Calculated properties

Formula  Symmetry  Method  Average volume of thallium atoms by Bader partitioning [Å3]  Average volume of magnesium atoms by Bader partitioning [Å3]  Average volume of bromine atoms by Bader partitioning [Å3]
Tl2MgBr8  C2/c  r2SCAN+rVV10  24.0  6.0  37.7